DFT results

compound; symmetry; system; method; remark; result
hexagonal CaAu3Zn3; P63/m, hexagonal; (0001)-oriented surface, 4.2 Å film; PET-OMat-S (machine-learned potential); -; surface energy 0.67 J/m2
Co3Cu; -; (11-20) film, about 7 Å thick ({110} on the underlying cubic axes); DFT-PBEsol; -; net moment 1.25 μB/atom
tetragonal TiNbMo2; P4/mmm, tetragonal; Pb_Mo center, 1 in 16; MACE-MPA-0 (machine-learned potential); -; substitution energy 0.25 eV
tetragonal Ir4PtAl5; P4/mmm, tetragonal; (110)-oriented surface, 8.3 Å film; DFT (LDA); -; density of states within about 0.2 eV of the Fermi level 0.509 states/eV per atom
tetragonal Be2SnGeP4; I-4, tetragonal; -; DFT-HSE06; -; computed band gap 1.64 eV
PtSnSe; -; (100) film, about 9 Å thick, with Si for the outermost Sn; DFT (LDA); -; electron affinity 4.97 eV
tetragonal VRh6Ga; P4/mmm, tetragonal; Ni_Rh center (next to 8 Rh and 4 V), 1 in 24; DFT-PBEsol; -; substitution energy 0.09 eV
orthorhombic Cs2TlSb; Imm2, orthorhombic; -; PET-MAD-S 1.6 (machine-learned potential); -; energy of formation -0.50 eV/atom
monoclinic TiSnS3Se; Cm, monoclinic; sheet, 1 layer; rVV10; -; cleavage energy 0.35 J/m2
LaNi2Ag3; P6/mmm; Al substituting for Ni, 1 in 12; DFT-r2SCAN; doubtful: the result may have an error that comes from the set-up or the analysis; mean distance from the doped site to its 6 nearest neighbours 2.678 Å
Pd2Te3; R-3m; (11-20) surface, 4.0 Å film; DFT-HSE06; -; work function 5.16 eV
rhombohedral SrBiO3; R3, rhombohedral; -; DFT-PBEsol; -; mean electron mass 2.29 m_e
Sb2SeTe2; P-1; Br substituting for Se (6-fold site), 1 in 6; HSE06+D3(BJ); doubtful: it includes the strain energy of another functional's geometry; substitution energy 0.18 eV
RhNiZn2; Fm-3m; -; DFT-PBEsol; -; energy of formation -0.34 eV/atom
Sc2TiNbGe2; P-4m2; -; DFT-r2SCAN; -; "lattice constant a 3.908 Å; lattice constant c 7.353 Å"
cubic Mg4SiGeSe8; F-43m, cubic; -; DFT-HSE06; -; energy of mixing from Mg2SiSe4 and Mg2GeSe4 in the Fd-3m structure -0.910 meV/atom
trigonal TiPt4S3Se7; P3m1, trigonal; -; BEEF-vdW; -; density of states within about 0.4 eV of the Fermi level 0.244 states/eV per atom
hexagonal Ca2Cu3Zn; P63/mmc, hexagonal; (10-10)-oriented surface, 9.2 Å film; DFT-PBEsol; doubtful; density of states within about 0.2 eV of the Fermi level 0.541 states/eV per atom
tetragonal K3CrO8; I-42m, tetragonal; Ba_K center (12-fold site), 1 in 6; PBEsol+SOC; -; "computed widest gap near the Fermi level 1.625 eV; computed gap between filled and empty levels 0.000 eV"
tetragonal BaVNiAs2; I-4m2, tetragonal; -; DFT-PBEsol; -; lowest optical phonon at the zone centre (negative if imaginary) 84.91 cm⁻¹
orthorhombic IrGa2O6; Pnnm, orthorhombic; -; r2SCAN+D3(BJ); -; density of states within about 0.4 eV of the Fermi level 0.441 states/eV per atom
tetragonal YAlSi; I41md, tetragonal; (110)-oriented surface, 5.7 Å film; DFT (LDA); -; work function 4.08 eV
Ge2SeO3; P21; -; DFT-PBEsol; -; volume 18.1 Å³/atom
monoclinic SrWO4; C2/c, monoclinic; -; MS1; -; "computed widest gap near the Fermi level 4.780 eV; computed gap between filled and empty levels 4.780 eV"
Ga3AlP3Sb; R3m; neutral Sb vacancy, 32-atom cell, from the pure elements; SevenNet-l3i5 (machine-learned potential); -; defect formation energy 1.24 eV
hexagonal InAu2Sb; P-6m2, hexagonal; neutral Sb_In center, 32-atom cell; DFT-PBEsol; -; density of states within about 0.4 eV of the Fermi level 0.400 states/eV per atom
Y4Ag; I4/mmm; -; SevenNet-l3i5 (machine-learned potential); -; bulk modulus 47 GPa
tetragonal Yb2MnS4; I41/amd, tetragonal; O_S center, 1 in 16; DFT-PBEsol; -; "lattice constant a 7.543 Å; lattice constant c 10.67 Å; mean distance from the doped site to its nearest neighbour 2.235 Å; change in volume per atom -3.119 %"
tetragonal ZrAuAl2; P4/mmm, tetragonal; Hg_Al center, 1 in 16; DFT-r2SCAN; doubtful; substitution energy 1.00 eV
tetragonal Ba4Sr8Mg3In; I4mm, tetragonal; -; DFT-PBEsol; -; energy of formation -0.08 eV/atom
tetragonal NaLi2TeF; P4/mmm, tetragonal; -; DFT-r2SCAN; -; energy of mixing from Na3TeF and Li3TeF in the Pm-3m structure 43.45 meV/atom
SrGaSi; I41md; Ba substituting for Sr, 1 in 10; HSE03; -; density of states within about 0.4 eV of the Fermi level 0.366 states/eV per atom